{"formula": "Ti5Au2Al", "sg": "I4/mmm", "xc": "r2SCAN", "nearest neighbours (Ti–Au) [Å]": 2.81, "nearest neighbours (Ti–Al) [Å]": 2.87, "nearest neighbours (Ti–Ti) [Å]": 2.87}
{"formula": "FeCo7Rh2", "sg": "P-1", "xc": "r2SCAN", "nearest neighbours (Co–Co) [Å]": 2.49, "nearest neighbours (Co–Rh) [Å]": 2.52, "nearest neighbours (Fe–Co) [Å]": 2.54}